r²SCAN run on Pb₃CuCa₅ (space group P6₃/mcm, No. 193) finished: spectral bandwidth of optical hyperbolicity = 0.00 eV, chroma = 6, CIELAB lightness = 80, redness (a*) = 5, CIE 1976 colour parameter b* = 2, lowest principal plasma energy = 1.55 eV
r2SCAN+rVV10 run on AsTe(210) surface (space group Fm3̄m, No. 225) finished: surface energy γ = 0.4 J/m2
HSE run on RuAs₄ (space group C2/m, No. 12) finished: calculated energy band gap = 0.3 eV
HSE06, with r2SCAN's spin-orbit correction run on CeLi₈O₆ (space group R3̄, No. 148), wavelength: 210, thickness: 2000, diameter: 80, bias: 5, gap: HSE06, bands: semilocal finished: calculated photodiode band gap = 4.64 eV
r2SCAN, with independent particles run on Al₃Ba₂Ge (space group Pmm2, No. 25) finished: imaginary part of the film's refractive index at 365 nm = 2.35, 365 nm refractive index (RI) of the film = 2.42
derived from AMSET without the carriers' screening of phonons (r2SCAN's bands fitted to HSE06's, with spin-orbit coupling), and from the phonons' Boltzmann equation (r2SCAN+rVV10) run on rock-salt CaTe (space group Fm-3m) finished: maximum n-type thermoelectric figure of merit at 900 K (κ_L scaled from 300 K) = 0.334
r²SCAN run on Y2MgSe4 (space group Fd-3m), (111) surface (remark: perhaps lowered by a distortion) finished: surface energy γ = 0.7 J/m2
a model fitted to full electron-phonon transport (PBEsol, on bands fitted to HSE06's) run on corundum-type In₂O₃ (space group R3̄c, No. 167) finished: maximum p-type power factor (direction-averaged, from a model fitted to full matrix elements) = 16 μW/(cm K²)
r2SCAN+rVV10 run on Cd3Te2Se (space group Cc) finished: volume per atom = 32 Å³ per atom
r²SCAN run on Mg6GaGe2 (space group Immm) finished: density = 3.07 g/cm^3, formation energy with respect to competing phases = 31 meV per atom, atomisation energy per atom = 2.58 eV atom⁻¹, density of states at the Fermi energy = 0.26 per eV per atom
the Bethe-Salpeter equation (on r2SCAN's bands) run on MoAl₂O₆ (space group P4₂/mnm, No. 136), gap: G0W0 finished: S_1 exciton binding energy (BSE) = 0.518 eV, energy of the first non-dark singlet exciton relative to the lowest singlet = 518 meV, E(S_1) − E(T_1) = 35.5 meV
HSE run on Hg₂Ge₂AsP₃ (space group C2, No. 5) finished: ΔH_f = 0.0 eV atom⁻¹
r2SCAN+rVV10 run on Tl₃S₂(100) surface (space group P2₁, No. 4) finished: surface energy γ = 0.3 J/m2
Boltzmann equation in r2SCAN+U run on Cu₄O₃ (space group I4₁/amd, No. 141) (remark: without scattering by spins) finished: lattice thermal conductivity anisotropy κ_max/κ_min at 300 K (r2SCAN+U, BTE) = 1.36, minimum over directions of the lattice thermal conductivity κ_l at 300 K from Boltzmann transport using r2SCAN with a Hubbard U correction = 12.51 W/mK, average κ_lat (r2SCAN+U, 300 K) = 15.49 W/mK
r²SCAN run on tau-AlMn(100) surface finished: vacuum work function = 4.1 eV
the Bethe-Salpeter equation (on r2SCAN's bands, from HSE06's gap) run on Li4Sr3Si2N6 (space group C2/m), gap: HSE06 finished: first optically allowed excitonic transition energy (using the HSE06 bandgap) = 2.89 eV
HSE run on Al₄C₃ (space group P6₃mc, No. 186) finished: ΔH_f = -0.2 eV atom⁻¹ [observed: Al4C3 (R-3m): formation enthalpy -209 kJ/mol (298 K)]
the bands' velocities (r2SCAN, with PBEsol's spin-orbit correction) run on Tl₃Mg₅ (space group Cmmm, No. 65) finished: unscreened plasma frequency ω_p from the r²SCAN functional = 6.07 eV
GGA-PBEsol run on Sn₃Ti₁₀Sb₃(101̄0) surface (space group P6̄2m, No. 189) finished: vacuum work function = 4.4 eV
r²SCAN run on Sc₅Ge₂ (space group C2/c, No. 15) finished: density = 4.03 g/cm^3, formation energy with respect to competing phases = 59 meV per atom, atomisation energy per atom = 4.63 eV atom⁻¹, density of states at the Fermi energy = 0.58 per eV per atom
Boltzmann equation in r2SCAN run on α-Al₂O₃ finished: wave-like tunneling fraction of the lattice thermal conductivity at 300 K from the Boltzmann transport equation with r2SCAN = 1.71 %, highest-to-lowest directional ratio of lattice thermal conductivity κ_l at 300 K obtained by solving the BTE with r2SCAN force constants = 1.10, smallest principal value of the lattice thermal conductivity tensor at 300 K from the Boltzmann transport equation with r²SCAN = 34.66 W/mK, mean relative phonon linewidth at 300 K (BTE, r2SCAN) = 0.73 %, average lattice thermal conductivity at 300 K from the Boltzmann transport equation with r2SCAN = 35.84 W/mK, mean phonon thermal conductivity κ_ph at 300 K and 20 nm grain size calculated with the r2SCAN functional = 12.7 W/mK [observed: thermal conductivity 29 W/(m K) (99% alumina)]
r2SCANh run on TaTiSbO₆ (space group P1̄, No. 2) finished: calculated E_g (direct) = 3.57 eV, calculated E_g (with SOC) = 3.51 eV, density = 6.76 g/cm^3, formation energy with respect to competing phases = 8 meV per atom
r²SCAN run on K2CuP (space group Cmcm) finished: shear elastic modulus = 12 GPa, elastic modulus (E) = 32 GPa
r2SCAN+rVV10 run on Pd₇Mn₃(100) surface (space group C2/m, No. 12) finished: surface energy γ = 2.0 J/m2